Computed values

monoclinic NdSe2 in No. 14 by r2SCAN+rVV10 -> bulk modulus K 74 GPa
cubic Al6Tl8Si6O24ClF in No. 195 by r2SCAN -> bulk modulus K 84 GPa
orthorhombic ScOI in No. 59 by r2SCAN+rVV10 -> bulk modulus K 38 GPa
orthorhombic BeRu4Si2 in No. 62 by r2SCAN -> bulk modulus K 265 GPa
monoclinic Cr2MoNd3B12 in No. 12 by r2SCAN -> bulk modulus K 196 GPa
Li3Ni7TiO11 in P1 by r2SCAN -> bulk modulus K 175 GPa
half-Heusler CoHfAs by r2SCAN -> bulk modulus K 171 GPa
Ca2Al3Zr16N21 in R3m by r2SCAN -> bulk modulus K 232 GPa
hexagonal Ni5O4S in No. 194 by r2SCAN -> bulk modulus K 186 GPa
rhombohedral NbOCl in No. 160 by r2SCAN+rVV10 -> bulk modulus K 78 GPa
monoclinic OsFeGd2B4 in No. 11 by r2SCAN -> bulk modulus K 169 GPa
tetragonal Al2BeSiN4 in No. 82 by r2SCAN+rVV10 -> bulk modulus K 224 GPa